Simulation summary

Formula; Space group; Theory; Remark; Result; lab value
RbGeBr3 (rubidium germanium bromide); Pc; r2SCAN+rVV10; -; "mass density 3.89 g cm⁻³; decomposition energy (negative if stable) -4 meV per atom; crystal binding energy relative to isolated atoms 3.05 eV per atom"; -
Pd on Pd(100) at +2% strain, at 540 K and 100 ML/s; -; DFT (PBE); -; "diffusion barrier on the terrace 0.750 eV; migration barrier over a descending step 0.844 eV"; -
NiAs-type magnesium selenide; -; the study of doping limits (r2SCAN+rVV10, against HSE06's band edges); -; "p-type doping limit above the VBM -0.38 eV; n-type doping limit below the CBM 0.41 eV"; -
Bi2O2S; Pnnm; r2SCAN+rVV10; -; magnetic moment 0.0 μB/atom; -
arsenic-doped ZnTe with a dopant concentration of 10^18.2 cm⁻³, grown at 690 °C and anion share 0.2; -; HSE (33% exact exchange) defect energies in mass action; -; "log₁₀ of the hole density in cm⁻³ 18.03; dopant supersaturation -0.375 eV"; -
Rh3Pt on Rh(111); -; VASP (RPBE); -; "d-band center -1.76 eV; minimum exchange energy with the second layer 0.38 eV; ΔE(OH) − ΔE_scaling(OH) 0.05 eV; oxygen reduction overpotential 1.09 V"; -
diamond (C) containing 10^19 B atoms/cm³ after growth at 1700 °C; -; VASP (PBEsol); in holes, at the solubility limit; common logarithm of the doping limit per cubic centimetre 20.32; -
NiPt2Zn (111) surface; P4/mmm; DFT (PBE); -; γ_surf 1.4 J/m2; -
MgS; P63/mmc; r2SCAN meta-GGA; -; formation energy per atom -1.6 eV per atom; MgS (Fm-3m): formation enthalpy = -346 kJ/mol (298.15 K)
Na2MgAlF7; Imma; r2SCAN (on a learned potential's structures, which DFT didn't relax again where its forces were small, with any size correction from that potential's own relaxations); -; activation barrier for sodium vacancy migration in three dimensions 0.58 eV; -
C15 LaRh2 (111) surface; Fd-3m; DFT (PBE); -; workfunction 2.8 eV; -
BaPtSi3 (100) surface; I4mm; r2SCAN meta-GGA; -; workfunction 3.5 eV; -
CoMnFe2N4; I-42m; r2SCAN meta-GGA; -; "largest local moment 3.03 μ_B; saturation magnetization 0.00 T; absolute DOS spin polarization at E_F 91 %"; -
AcRhN; P4/mmm; r2SCAN meta-GGA; -; magnetic moment 0.0 μB/atom; -
barrier layer of 6 nm TiN whose Σ5(210) grain boundaries are stuffed with zirconium and chlorine; -; DFT (PBE); -; "Cu solution energy 1.38 eV; Cu migration barrier 1.12 eV; GB energy -0.012 J/m2"; -
Nd2MgTiO6 (neodymium magnesium titanate); P2_1/m; r2SCAN meta-GGA; -; K_0 165 GPa; -